- Sb2OS2 in Cmc21, (110) surface, 11.1 Å film: r2SCAN E_vac − E_CBM 4.0 eV
- Ba2ZnSn(010) surface in P21/m, no. 11, 12.0 Å slab: HISS E_vac − E_CBM 2.5 eV
- Ag2TlAsS4(010) surface in I222, no. 23, 16.9 Å slab: HSE06 E_vac − E_CBM 3.9 eV
- W2Mo3S2Se8, sheet: mTASK E_vac − E_CBM 3.7 eV
- CdHg2ZnS4 in I-42m, (100) surface, 8.6 Å film: PBEsol E_vac − E_CBM 5.2 eV
- SnHgSe2 in R3m, sheet, 1 layer: LDA (remark: doubtful) E_vac − E_CBM 4.7 eV
- HfNAt, two-dimensional crystal: HSE06 E_vac − E_CBM 3.6 eV
- Ag2WSe4 in I-42m, sheet, 1 layer: r2SCAN E_vac − E_CBM 4.0 eV
- Ga3Al2P4Sb(010) surface in Cm, no. 8, 7.9 Å slab: HISS E_vac − E_CBM 4.0 eV
- InAlPSb(11-20) surface in R3m, no. 160, 4.2 Å slab: r2SCAN+rVV10 E_vac − E_CBM 3.6 eV
- B2NP in Pmc21, (110) surface, 10.0 Å film: HSE06 E_vac − E_CBM 3.8 eV
- CsLaTe2 in R-3m, (11-20) surface, 11.7 Å film: HSE06 E_vac − E_CBM 2.4 eV
- Cs4RhO4(010) surface in C2/m, no. 12, 13.2 Å slab: r2SCAN+D3(BJ)-ATM E_vac − E_CBM 2.7 eV
- thortveitite-type Sc2Ge2O7(110) surface, 15.4 Å slab: HSEsol E_vac − E_CBM 2.6 eV
- ordered In0.5Al0.5Se(010) surface in P-1, no. 2, 15.1 Å slab: HISS E_vac − E_CBM 4.0 eV
- CdO in I4/mcm, (100) surface, 7.6 Å film: N12-SX E_vac − E_CBM 4.1 eV
- AgZn2AlSe4(100) surface in I-42m, no. 121, 5.8 Å slab: vdW-DF-cx E_vac − E_CBM 4.1 eV
- TlCdSb, (010) film, about 10 Å thick: r2SCAN E_vac − E_CBM 3.7 eV
- ordered SnS1.5Se0.5 in P-1, no. 2, two-dimensional crystal, 1-layer: LDA E_vac − E_CBM 5.5 eV
- Cd2SnS2Se(11-20) surface in P3m1, no. 156, 4.0 Å slab: WC E_vac − E_CBM 3.4 eV
- KNaLaNbO5(100) surface in P4/nmm, no. 129, 11.5 Å slab: r2SCAN+rVV10 E_vac − E_CBM 1.3 eV
- In3Ga2As3Sb2(010) surface in Imm2, no. 44, 4.3 Å slab: PBEsol E_vac − E_CBM 4.2 eV
- HfSeH2 in R-3m, no. 166, two-dimensional crystal, 2 layers thick: r2SCAN+rVV10 E_vac − E_CBM 4.7 eV
- WTi2SiC4(11-20) surface in P3m1, no. 156, 6.5 Å slab: r2SCAN E_vac − E_CBM 3.7 eV
- CaBe2N2(100) surface in I4/mcm, no. 140, 11.1 Å slab: r2SCAN+D4 E_vac − E_CBM 2.7 eV
- MgBe2Se3(010) surface in Cc, no. 9, 17.3 Å slab: LDA E_vac − E_CBM 3.4 eV
- ordered Sn0.5Ge0.5Se in P21/m, no. 11, two-dimensional crystal, 1-layer: rVV10 E_vac − E_CBM 3.6 eV
- Y2BiSbO8(010) surface in Cmmm, no. 65, 3.6 Å slab: r2SCAN E_vac − E_CBM 5.2 eV
- GaAl4As2Sb3(010) surface in Cm, no. 8, 4.2 Å slab: r2SCAN+rVV10 E_vac − E_CBM 3.7 eV
- rutile-type SiO2(100) surface, 6.3 Å slab: HSE06@PBE E_vac − E_CBM 3.4 eV; vs expt.: SiO2 (amorphous): electron affinity 0.9 eV (298 K)
- Sr2SnO4(110) surface in Cmce, no. 64, 13.0 Å slab: PBEsol E_vac − E_CBM 2.9 eV
- Ruddlesden-Popper Ba2SnO4 in I4/mmm, (100) surface, 6.2 Å film: HSE12 E_vac − E_CBM 1.5 eV